Calculated properties

* gas-phase reaction ZnMe(O2CH) → ZnHMe + CO2: transition-state theory on r²SCAN-D4//PBE0-D3(BJ) (remark: not checked against measurements) log10 of the high-pressure-limit unimolecular rate constant k∞ in s⁻¹ at 200 °C -0.3, log10 of the high-pressure-limit unimolecular rate constant k∞ in s⁻¹ at 300 °C 2.2, log10 of the high-pressure-limit unimolecular rate constant k∞ in s⁻¹ at 400 °C 3.9
* the reaction Ti(NH2)Br2* → Ti(NH)Br2* + H* on N/Ti-terminated TiN(100): rev-vdW-DF2 (remark: this method missed its lab check) activation barrier relative to the adsorbed reactant 0.98 eV
* gas-phase ion-pair formation e⁻ + Y(iPr-fmd) → Y⁺ + iPr-fmd⁻ + e⁻, iPr-fmd: N,N'-diisopropylformamidinato: r²SCAN-D4//ωB97X-D3(BJ) (remark: not checked against measurements; a ground state's spin is unsure) thermochemical reaction threshold ΔE(0 K) 8.61 eV
* beta-Si₃N₄, P replacing Si (P(Si)), charge -2, spin 1/2, about C1 symmetry, nucleus: Si with 4 N at 1.72 to 1.75 Å, 2.59 Å from the atom with the most spin: r²SCAN on HSE06 geometries (remark: this charge is never the stable one) spin-up minus spin-down electron count in the atom's Voronoi cell 0.042 electrons
* amorphous Ga2O3, H atom (neighbours Ga at 1.55 Å (which has 4 O); nearest O at 2.52 and 2.56 Å) at an O vacancy holding one H (charge 0; as H on metal; the missing O was bonded to 3 Ga; nearest metals Ga at 1.2 Å, Ga at 1.8 Å, Ga at 2.5 Å, Ga at 3.1 Å and Ga at 3.2 Å): HSE06 on r²SCAN geometries (remark: a learned potential made the glass; this form is never the stable one in HSE06) s-like net spin within the atom's PAW radius 0.004 electrons
* Mo (Im3̄m, cubic), Ca_Mo at the (112) CTB: PBEsol on r²SCAN geometries (remark: not checked against measurements) E_seg at the site nearest the fault plane, negative for binding -0.075 eV, segregation energy at the lowest-energy site near the fault (negative = bound) -0.130 eV
* OH/H-terminated Si(100)-(2×1) (one of each per dimer, all OH on the same side of the dimer row), surface Si atom (bonded to H and 2 Si, and to C of the adsorbate; 1.4 Å below the adsorbate-free surface's top heavy atom) beside reacted benzaldehyde (inserted into a surface Si-Si bond), at a coverage of 0.85/nm²: HSE06 ΔSCF on r²SCAN+rVV10 geometries (remark: its lab check passed, but had no case like this; other products may be lower) Si 2p3/2 binding energy (referenced to the vacuum level of the adsorbate-free surface, calibrated to one measured line) 104.02 eV, ΔEB(Si 2p3/2) relative to the substrate line 0.34 eV
* DB_N (back bonds to two Ga and one Al) near the interface of Al₂O₃ with (0001)-oriented Al₀.₂₅Ga₀.₇₅N, 1.1 Å into the Al0.25Ga0.75N from interface 2, the N face, (000-1), of Al0.25Ga0.75N against Al2O3, total charge 0, reaction: N• + H2 → N-H + H: r2SCAN (remark: one path at one site in one model; the start was held apart, and is no minimum; a doubtful saddle; no saddle lies above both ends; only H's modes are counted; not checked against measurements) forward-barrier shift from zero-point motion with hydrogen 0.000 eV, ZPE correction to the forward barrier (D) 0.000 eV, ΔZPE of the reverse barrier with hydrogen -0.017 eV, change in reverse barrier height due to zero-point energy, D case -0.012 eV, ZPE correction to the reaction energy (H) 0.017 eV, difference in zero-point energy between products and reactants, with deuterium 0.012 eV
* Os-rich antiphase domain boundary on (2 1 0), displacement 1/2[1 1̄ 1], in CsCl-type OsAl: PBEsol (remark: not checked against measurements) E_APB with the Al chemical potential fixed at its elemental value 1.046 J/m2
* Ge-I, substitutional Ga impurity (Ga(Ge)), q = -1, without phonon-carrier scattering: r²SCAN + T-matrix and Boltzmann transport (remark: this method missed its lab check on dopants that give free carriers) defect concentration at which κ_latt(300 K) is 10% below its defect-free value 2e+20 per cm³
* gaseous AlCl2(OSiMe3), name: dichloro(trimethylsiloxo)aluminium: ωB97M-V//ωB97X-D3(BJ) contribution of aluminum 3s atomic orbitals to the molecular orbital holding the excess electron in the relaxed anion 35 %, contribution of aluminum 3p atomic orbitals to the molecular orbital holding the excess electron in the relaxed anion 35 %, contribution of chlorine 3p atomic orbitals to the molecular orbital holding the excess electron in the relaxed anion 16 %, fraction of the relaxed anion's excess-electron orbital outside the occupied free-atom shells 7 %, root-mean-square (RMS) radius of the orbital occupied by the extra electron in the geometry-optimized anion 2.0 Å
* corundum (Al₂O₃), Pd replacing Al (Pd(Al)), overall spin moment 1 μB when the defect charge is -2, 0 μB when it is -3: HSE06 (-2/-3) defect level above the top of the valence band 6.62 eV, (-2/-3) defect level below the bottom of the conduction band 1.49 eV